Simulation summary

Q: What does r2SCAN+rVV10 give for Nb2O14Ti3W (C2/m, monoclinic)?
A: The bulk modulus B0 is 130 GPa.

Task: estimate the r2SCAN+rVV10 result for CsS2Se12Sn7 (P-3, trigonal).
Answer: bulk modulus B0 16 GPa

Q: What does r2SCAN+rVV10 give for As3LiO8 (C2/m, monoclinic)?
A: The bulk modulus B0 is 188 GPa.

Q: What does r²SCAN give for Cs4Rb8Cu12V7SbO32 (R3m)?
A: The bulk modulus B0 is 25 GPa.

Task: estimate the r²SCAN result for Co3NiSn6Te6 (R-3, rhombohedral).
Answer: bulk modulus B0 76 GPa

Task: estimate the r²SCAN result for TaNb2N3 (P-62m).
Answer: bulk modulus B0 341 GPa

Q: What does r2SCAN+rVV10 give for Hf4Te5Tl (P-6m2, hexagonal)?
A: The bulk modulus B0 is 73 GPa.

Q: What does r²SCAN give for ordered Ga0.5Al1.5O3 (R-3, rhombohedral)?
A: The bulk modulus B0 is 251 GPa.

Task: estimate the r2SCAN+rVV10 result for Ruddlesden-Popper Ba2O4Sn (I4/mmm, tetragonal).
Answer: bulk modulus B0 115 GPa

Q: What does r2SCAN+rVV10 give for N13Ti12 (P-3m1, trigonal)?
A: The bulk modulus B0 is 297 GPa.

Task: estimate the r²SCAN result for BaPtO3 (Pnma).
Answer: bulk modulus B0 79 GPa

Task: estimate the r²SCAN result for CGaSnTi2 (R3m, rhombohedral).
Answer: bulk modulus B0 124 GPa